rhombohedral AlB4N3P2 (R3m); r2SCAN; energy at which optical absorption first reaches 10 per micrometre: 4.517 eV; reflectivity at 589 nm: 21.14 %; refractive index at 589 nm: 2.702; imaginary refractive index (589 nm): 0.020; refractive index at 193 nm: 3.331; imaginary refractive index (193 nm): 1.247